Calculated properties

| crystal | space group | system | experimental value | method | remark | result |
|---|---|---|---|---|---|---|
| CdZnSeTe | No. 156 | - | - | PET-MAD-S 1.6 (machine-learned potential) | - | mean atomic volume 28.7 Å³ per atom |
| In2CuAgNi4 | No. 6 | - | - | PBE | - | density of electronic states g(E) within roughly 0.2 eV on either side of the Fermi level 0.578 states/eV per atom |
| Ni | Fm-3m | - | shear modulus = 80 GPa, Young's modulus = 207 GPa (bulk), C11 = 250 GPa (rounded values) | optB88-vdW | - | density of electronic states g(E) within roughly 0.2 eV on either side of the Fermi level 1.690 states/eV per atom; average Fermi velocity 2.729 10⁵ m/s; spin polarization near the Fermi level -79.75 %; modulus of rigidity (Hill average) 89.41 GPa; Young's modulus E in the Hill approximation 233.3 GPa; elastic constant C11 274.2 GPa |
| V4GaS8 | F-43m | +2.4% uniaxial strain along [001], other dimensions held | unstrained V4GaS8 (F-43m): saturation moment per atom = 0.062 μB | LDA | - | magnetic moment per atom 0.38 μB per atom |
| In2NP | No. 156 | - | - | SCAN | - | mean atomic volume 20.2 Å³ per atom |
| AgLiCl2 | No. 123 | - | - | PBE | - | softest optical mode frequency at q = 0 (negative if unstable) -50.82 cm^-1 |
| cubic calcium tin oxide | - | - | - | PBE0@PBE | - | theoretical minimum direct band gap 5.688 eV |
| AgAuPd2 | No. 25 | - | - | EAM (force field) | - | softest optical mode frequency at q = 0 (negative if unstable) 66.60 cm^-1 |
| SnSi3O8 | No. 71 | - | - | MACE-MPA-0 (machine-learned potential) | - | bulk modulus B 248 GPa |
| Bi3AlSc2 | No. 187 | - | - | PET-OMat-S (machine-learned potential) | doubtful: it relaxed to a cell whose proportions differ from the given one's by over 8% | mean atomic volume 28.3 Å³ per atom |
| InSbSeTe2 | No. 160 | - | - | r2SCAN+rVV10 | doubtful: it includes the strain energy of another functional's geometry | E_form -0.32 eV/atom |
| Ti3ZrO8 | No. 65 | - | - | PBE | - | E_form -3.09 eV/atom |